| Formula | Symmetry | Theory | net spin moment [μB per atom] |
|---|---|---|---|
| hexagonal ZrAgZn | #194 | DFT-r2SCAN | 0.0 |